Calculated properties

Task: estimate the DFT-LDA result for a (11-20)-oriented surface of Al<sub>4</sub>P<sub>3</sub>As (P3m1) (3.9 Å film).
Answer: ionisation energy 6.07 eV

Q: What does MS-PBEl give for a (001)-oriented surface of aragonite calcium carbonate (15.9 Å film)?
A: The ionisation energy is 5.03 eV.

Q: What does BEEF-vdW give for a (100)-oriented surface of In<sub>4</sub>GaAsSb<sub>4</sub> (I-4m2) (9.0 Å film)?
A: The ionisation energy is 4.76 eV.

Q: What does DFT (PBEsol) give for the (100) surface of Cd3Zn2SeTe4 (I-4m2) (8.8 Å film)?
A: The ionisation energy is 5.21 eV.